First-principles data

Formula	Case	Method	Remark	d(Si–C) between the attacked and leaving atoms [angstrom]	Si(attacked)–Cl(molecule) distance [angstrom]	Separation between the incoming molecule's Cl and the transferred H [angstrom]	Distance d(C–H) between the leaving and transferred atoms [angstrom]
hydrogenated amorphous silicon carbide (SiC:H) with 42% H (modelled as Si40C44H60)	reaction Si-C + HCl → Si-Cl + H-C of one molecule with one Si-C bond, at one 1.9 Å bond picked for a low transition state, with the attacked Si bonded to 4 C, and the leaving C to 4 Si at angles of 84°, 104° and 136° to the bond, with the molecule beside it, before it reacts	r²SCAN+rVV10	the glass is a bond-switching model	1.90	3.63	1.36	3.17